At the HSE06 on r2SCAN geometries level, a Ga atom (bonded to 4 O; 3.59 Å from the defect) at an O vacancy holding two H (charge +2; as one H on metal and a hydroxyl; the missing O was bonded to 1 In and 2 Ga; nearest metals Ga at 1.9 Å, In at 2.2 Å, Ga at 2.5 Å, Ga at 2.8 Å and Ga at 3.6 Å) in a-In-Ga-O (cation ratio In:Ga = 1:2) (remark: such values missed their lab check; a learned potential made the glass; the sign means little, as η is near 1) shows a quadrupole coupling C_Q of ⁷¹Ga of -16.3 MHz.
At the r2SCAN ΔSCF level, an O atom (of a hydroxyl; neighbours Zn at 1.98 Å (which has 4 O), Zn at 2.07 Å (5 O), Zn at 2.40 Å (5 O); H at 0.977 Å; 0.98 Å from the defect) at interstitial H (charge +1; as a hydroxyl; nearest metals Zn at 2.4 Å, Zn at 2.5 Å, Zn at 2.6 Å, Zn at 2.8 Å and Zn at 2.8 Å) in a-Ga-Zn-O (cation ratio Ga:Zn = 1:5) (remark: a learned potential made the glass; without the cell's charged background, about 0.2 eV higher per unit of positive charge) shows a core-level O 1s binding-energy shift (relative to its element's mean in the defect-free film) of 0.79 eV.
At the DFT (LDA) level, monoclinic (P21/c) HfO2 with Sc on 12.5% of the cation sites and Mo on 6.25% of the cation sites (stress-free, one quasi-random Hf26Sc4Mo2O64 cell) (remark: not checked against measurements) shows a mean optical permittivity of 5.34.
According to DD-PBE0 on HSE06 geometries, a Na-for-Al substitution (NaAl) in α-alumina (R-3c) (charge +1, spin 3/2, about C3 symmetry, nucleus: Al with 6 O at 1.85 to 1.97 Å, 2.92 Å from the atom with the most spin, mean of 3 alike) (remark: the ground state is unsure) has a quadrupole coupling eQVzz/h of ²⁷Al of 1.22 MHz and a net spin on the atom (in its Voronoi cell) of -0.003 electrons.
According to r2SCAN+rVV10//rev-vdW-DF2, the reaction NiCp2* → Ni(Cp)* + (Cp)* on Ni/Si-terminated NiSi(111) precovered with 5.2 Cl per nm² (1.54 nm² cell) (remark: the same calculation in rev-vdW-DF2 missed its lab check on clean surfaces' barriers; the layer rearranges into a higher form than its reference, and a lower one may exist; the search may have missed a lower arrangement of the layer; DFT didn't follow the whole path) has an activation barrier from the adsorbed reactant of 1.60 eV.
At the r2SCAN with half a core hole level, an O atom (neighbours Zn at 2.01 Å (which has 4 O), Zn at 2.03 Å (4 O), In at 2.04 Å (5 O), In at 2.18 Å (6 O)) in amorphous indium gallium zinc oxide with an atomic ratio of In:Ga:Zn = 5:1:6 (quenched, defect-free, sample ID 7, 1 eV broadening applied, energy calibrant: measured ZnO peak) (remark: such values missed their lab check; a learned potential made the glass) shows an onset of the O K-edge absorption (where the cross-section reaches 0.25 Mb) of 531.62 eV, a centroid of the O K-edge absorption (over 528 to 548 eV) of 538.64 eV, a peak energy of the O K-edge absorption (1st of 4 peaks) of 533.8 eV, a peak energy of the O K-edge absorption (2nd of 4 peaks) of 536.0 eV, a peak energy of the O K-edge absorption (3rd of 4 peaks) of 539.1 eV and a peak energy of the O K-edge absorption (4th of 4 peaks) of 541.7 eV.
According to RPBE//r2SCAN+rVV10, the removal of one surface atom as Rh(g) on clean Rh(111) surface after uptake of 12.1 S atoms/nm² (0.75 nm² slab cell) (remark: not checked against measurements; a rebuilt layer, which a real surface needn't reach; an upper bound; r2SCAN+rVV10's magnetism here may be an artefact) has a removal energy (at the easiest site found, with any ligands taken from the surface) of 5.40 eV.
According to r2SCAN on r2SCAN+rVV10 geometries, one triplet O2 molecule in glassy Zr2Al2O7 (deepest energy well in a single cell, centered 1.71 Å from the closest atom of the undisturbed matrix, with a closest O–O contact of 2.21 Å) (remark: not checked against measurements; a learned potential made the glass; the search can miss sites where the gas takes an electron or reacts; the gas is partly an ion, which semilocal DFT favours; some of the gas's spin passes to the glass) has a solution energy (from the free gas, negative if bound) of 1.89 eV.
At the RPBE on r2SCAN geometries level, Ir on Si's site in RuSi (Pm-3m) (remark: not checked against measurements) shows a solution energy (against bulk Ir and bulk Si) of 2.80 eV.
According to harmonic transition-state theory on optB88-vdW//rev-vdW-DF2, the reaction Ni(Cp)* → Ni(cyclo[CCHCHCHCH])* + H* on Al-terminated Ni2Al3(10-11) (remark: the same calculation in rev-vdW-DF2 missed its lab check on barriers) has a log10 of the forward rate constant in s⁻¹ (200 °C) of -2.7, a log10 of the forward rate constant in s⁻¹ (300 °C) of 0.0, a log10 of the forward rate constant in s⁻¹ (400 °C) of 1.8 and a log10 of the backward rate constant in s⁻¹ (300 °C, per site at unit coverages) of 1.4.
According to r2SCAN+rVV10, a free-standing (110)-cut membrane of rutile-structured SnO2 (P42/mnm) comprising 6 cationic layers (unpassivated slab, 2×1 in-plane supercell, 2 In in place of Sn and 1 missing O per 43 Å², dopants in the second cation plane) (remark: not checked against measurements) has a mean effective coordination number of In of 4.95, a mean bond length of In of 2.082 Å, a mean Bader charge of In of 1.94 e, a shortest distance from In to In of 3.54 Å, a shortest distance from In to O vacancy of 2.14 Å and a mean change in the bond vectors far from the dopants of 0.01 Å.
According to detailed balance with unit sticking on rev-vdW-DF2, SiI3N(C(CH3)(NCH3))(CH3) on Co/Si-terminated CoSi2(110) (remark: this method missed its lab check on binding energies; a lower, chelated state may have been missed; some starts fell apart, so it may be short-lived) has a log10 of the desorption rate constant in s⁻¹ (200 °C) of 10.9, a log10 of the desorption rate constant in s⁻¹ (300 °C) of 12.7 and a log10 of the desorption rate constant in s⁻¹ (400 °C) of 13.9.
According to RPBE + harmonic transition-state theory on rescaled rev-vdW-DF2 geometries and vibrations, outward sulfur transport at the (110)-oriented niobium surface (1.6 S atoms/nm², from the lowest-energy site at a depth of 2.15–4.3 Å to the lowest-energy site within 2.15 Å below the surface) (remark: not checked against measurements) has a log10 of the rate constant in s⁻¹ (200 °C) of -3.8, a log10 of the rate constant in s⁻¹ (300 °C) of -0.9 and a log10 of the rate constant in s⁻¹ (400 °C) of 1.2.
According to ωB97M-V//ωB97X-D3(BJ), the gas-phase ligand exchange Ir(Me-amd)(CO)2 + AlH3 → IrH(CO)2 + AlH2(Me-amd) (Me-amd: N,N'-dimethylacetamidinate) (remark: not checked against measurements; one step's saddle wasn't found in DFT; part of the path wasn't followed, so the barrier may be higher) has a transition-state enthalpy at 298 K (relative to the separated reactants, singlet path, step 1 of 2) of -107.0 kJ/mol.
At the ωB97M-V/SMD//B3LYP-D4 level, aqueous-phase scission of the zirconium–oxygen bond in Zr(OH)3-OZr(OH)3 (a molecular model for ZrO2) by the F⁻ ion (2 added explicit waters, c(etchant) = 1 mol/L, via initial addition of the new group to the metal) (remark: this method missed its lab check; includes the metal's uptake of water; the metal may hold too few waters; forms with a further bridge, which can be much lower, were left out) shows an electronic energy of the reactant complex relative to the separated reactants of -119.2 kJ/mol, an electronic energy of the first transition state relative to the separated reactants (Zr-F forms) of -95.6 kJ/mol, an electronic energy of the first intermediate relative to the separated reactants (with the bond whole and a new group other than water on the metal) of -164.3 kJ/mol, an electronic energy of the second transition state relative to the separated reactants (H transfer) of -107.9 kJ/mol, an electronic energy of the second intermediate relative to the separated reactants (with the bond whole and a new group other than water on the metal) of -162.7 kJ/mol and an electronic energy of the third transition state relative to the separated reactants (Zr-O breaks) of -115.8 kJ/mol.
At the DFT (r2SCAN) level, O at the Σ3 (111)[1-10] symmetric tilt grain boundary (coherent twin) in fcc Ir (1.3 solute atoms per nm²) (remark: this method missed its lab check) shows a segregation energy from its most stable site in bulk Ir (negative if bound) (most stable site) of -0.19 eV.